Computed values

Task: estimate the DFT-PBEsol result for Mg2CdZn2O5 in R3m (remark: without LO-TO splitting).
Answer: highest optical phonon frequency at Γ 622 cm⁻¹